Calculated properties

| Crystal | Space group | Case | Functional | Remark | Result |
|---|---|---|---|---|---|
| ErTl<sub>7</sub> | P4/mmm | no spin | r²SCAN+rVV10 | - | volume 27 Å³/atom |
| (11-20) CuSiPSe surface | R3m | - | RPBE | - | work function 4.7 eV |
| Y2PdGa | Pmma | neutral Ga vacancy | r²SCAN | - | change of the net moment by a vacancy 0.16 μB |
| Fe<sub>5</sub>GaAl<sub>4</sub> | Pmmm | - | r²SCAN | - | magnetic moment 0.0 μB/atom |
| Ho<sub>3</sub>Pd<sub>8</sub>Sb<sub>4</sub> | Fm-3m | - | r²SCAN | 4f moments left out | magnetic moment 0.0 μB/atom |
| Ti3BiTe | P4/nmm | - | r²SCAN | - | shear modulus 19 GPa; Young's modulus 48 GPa |
| (100) B20 CoSi surface | - | no spin | r²SCAN | - | surface energy 2.1 J/m2 |
| Sr<sub>3</sub>Ir | Pnma | - | optB86b-vdW | - | density 5.54 g/cm³; energy above competing phases 4 meV/atom; states at Fermi level 0.59 per eV per atom |
| Y3Si3O10F | P21/c | - | HSE | - | calculated least direct gap 7.07 eV |
| Nb<sub>3</sub>AlC | Cmcm | temperature: 1600 | PET-MAD | - | difference between the largest and the smallest expansion along the cell's axes, from 300 K to 1600 K, in dynamics under a universal potential 6.9 10⁻⁶/K |
| La2Co2Te | P63/mmc | (0001) surface | r²SCAN | - | surface energy 0.9 J/m2 |
| (102) Ti<sub>2</sub>MoZn surface | P4/mmm | - | r²SCAN | - | work function 4.4 eV |